crystal; space group; system; functional; remark; substitution energy [eV]
In2GaAlSb4; #156; Zn(In) defect (site 1 of 2), under -2.4% of biaxial strain in the (0001) plane (on the ordered crystal's own axes), 1 in 8; r²SCAN; -; 0.0
Mg3ZnN; #166; In(Zn) defect, 1 in 7; GGA-PBE; -; -0.1
GeSi5; #10; As(Ge) defect, 1 in 4; r²SCAN; doubtful: it includes the strain energy of another functional's geometry; 0.5
WC-type NbN; -; P(N) defect, 1 in 18; GGA-PBEsol; -; 2.8
K3TaO8; #121; Na(K) defect (8-fold site), 1 in 6; GGA-PBEsol; -; 0.6
PtAs2; Pa-3; Co substituting for Pt, 1 in 8; PET-OMat-S (machine-learned potential); -; 0.9
HfTiN2; P3m1; Mo substituting for Hf (site 2 of 3), 1 in 12; PET-OMAD-S (machine-learned potential); -; 3.1
CuAu-ordered GaAlAs2; #115; Si(As) defect, 1 in 16; PET-OMat-S (machine-learned potential); -; 1.4
tetragonal WSi2; -; Nb(W) defect, 1 in 9; GGA-PBE; doubtful: it includes the strain energy of another functional's geometry; -0.6
CaCuO2; #123; Sb(Ca) defect, 1 in 8; GGA-PBEsol; doubtful; 4.2
TaWMo3P5; #156; C(P) defect (site 4 of 5), 1 in 20; LDA; -; 2.1
ZnAl2; #164; Mg(Zn) defect, under -3% of biaxial strain in the (0001) plane ({111} on the underlying cubic axes), 1 in 9; PET-OMat-S (machine-learned potential); -; 0.0
BeZnO2; #156; Li(Zn) defect, 1 in 9; MACE-MPA-0+D3(BJ) (machine-learned potential); -; -0.9
SnSi2CGe2; #156; Bi(Ge) defect (next to 3 Si and 1 Sn), 1 in 8; LAK; doubtful: it includes the strain energy of another functional's geometry; 2.2
Ba2Ge; #62; Sn(Ge) defect, 1 in 8; GGA-PBEsol; -; -0.3
Ru3CoNi4; #10; Pt(Ni) defect (next to 4 Ni and 8 Ru), 1 in 16; SevenNet-l3i5 (machine-learned potential); -; 0.3
Sn2S3Se; #156; P(S) defect (site 3 of 3), 1 in 12; LDA; doubtful: it includes the strain energy of another functional's geometry; 2.0
Cd4Hg2S5Se; Cm; Te substituting for S (site 1 of 5), 1 in 15; PET-OMAD-S+D3(BJ) (machine-learned potential); -; 0.8
TiTaAl6; #123; W(Ti) defect, under +1% of biaxial strain in the (001) plane, 1 in 4; GGA-PBE; -; 0.8
Ca2SrMgSi2; P21/c; La substituting for Ca (8-fold site), 1 in 8; r²SCAN+rVV10; doubtful: it includes the strain energy of another functional's geometry; -0.1
ScInAl2O6; #146; W(Sc) defect, 1 in 4; vdW-DF-C09; doubtful: it includes the strain energy of another functional's geometry; 7.6
Sb2As2Se3Te3; Cm; Bi substituting for Se (site 1 of 3), 1 in 9; PBE+D3(BJ); -; 1.5
Hf2Au; I4/mmm; Zr substituting for Hf, under -0.75% of biaxial strain in the (001) plane, 1 in 18; r²SCAN+SOC; doubtful: it includes the strain energy of another functional's geometry; 0.0
InGaAlN3; #156; Si(Al) defect, 1 in 4; PBE+D3; doubtful: it includes the strain energy of another functional's geometry; 1.6